Simulation summary

crystal & symmetry & system & method & remark & result & measured \\
\hline
Y2ScAlN4 & No. 10 & - & PBEsol & - & shear modulus (VRH average) 117.6 GPa; E_VRH 292.2 GPa; Poisson's ratio νH in the Hill approximation 0.242; longitudinal wave velocity of the polycrystalline aggregate 8.111 km/s; isotropic aggregate VS 4.731 km/s & - \\
BN & - & free-standing 2D crystal, biaxial in-plane strain ε = +2.25% & HSEsol & - & ionization potential 6.8 eV & - \\
Mg2ZnO3 & No. 139 & -1.6% uniaxial deformation along [100] & SevenNet-0 (machine-learned potential) & - & atomic volume 10 Å³/atom & - \\
CuAlS2 & No. 122 & lattice parameters set to CuAlSe2 values & HSE06 & - & calculated direct band gap 2.364 eV & unstrained CuAlS2 (chalcopyrite, I-42d): band gap = 3.49 eV (300 K, direct, electroreflectance) \\
HfZn2 & No. 227 & lattice parameters set to HfW2 values & PBEsol & - & density of electronic states g(E) within roughly 0.2 eV on either side of the Fermi level 1.179 states/eV per atom & - \\
Y2CoGa8 & No. 123 & - & MACE-MPA-0 (machine-learned potential) & - & atomic volume 18 Å³/atom & - \\
Hf2CSi & R-3m & at 8 GPa & LDA & - & calculated band gap Eg 0.0 eV & - \\
KBiO2 & No. 166 & - & PBEsol & - & hole effective mass (harmonic mean over directions) 2.439 mₑ & - \\
Cs2Y2S3O & No. 6 & - & MACE-MPA-0 (machine-learned potential) & - & atomic volume 27 Å³/atom & - \\
Rb2NaAlF6 & No. 225 & lattice parameters set to K2NaAlF6 values & mBJ & doubtful & hole effective mass (harmonic mean over directions) 5.564 mₑ & - \\
Ru2CuAl6 & No. 12 & - & TPSS & - & density of electronic states g(E) within roughly 0.2 eV on either side of the Fermi level 0.205 states/eV per atom & - \\
cubic perovskite RbMnF3 & - & -1.5% (001) biaxial strain & BLYP+U & - & magnetic moment per atom 0.0 μ_B/atom & - \\